| Compound | Case | Theory | Remark | Result |
|---|---|---|---|---|
| single Au adatom on a suspended Sb monolayer with the buckled hexagonal structure | - | rev-vdW-DF2 | - | most stable charge with Fermi level in mid gap 0.00 e |
| aqueous Ti-O scission with H3PO4 as the etching species (Ti(OH)3-OTi(OH)3 cluster for TiO2) | 3 additional explicit water molecules, 1 M etchant, pathway in which the metal first binds the incoming group | ωB97M-V/SMD//B3LYP-D4 | this method missed its lab check; the change with temperature is unreliable; rough, as its top isn't a saddle; B3LYP-D4 and ωB97M-V disagree, so the saddle may be misplaced; the metal has fewer neighbors than in many solids, so may react far more easily than its film; the metal may hold too few waters; ωB97M-V's barriers on metals are below measured ones; forms with a further bridge, which can be much lower, were left out | Gibbs energy barrier at 80 °C (largest rise from the reactants or any minimum reached first) 50.9 kJ/mol; log10 of the Eyring rate per bond in s⁻¹ (80 °C, 1 mol/L of etchant) 5.3; Gibbs energy barrier at 160 °C (largest rise from the reactants or any minimum reached first) 50.4 kJ/mol; log10 of the Eyring rate per bond in s⁻¹ (160 °C, 1 mol/L of etchant) 6.9 |